GGA-PBE predicts that Sc3Nb2Ni15 (space group R-3m) has a volume per atom of 12.6 Å^3/atom.
r²SCAN predicts that Ag3Ta5S12 (space group Cm) has an enthalpy of formation of -0.90 eV per atom.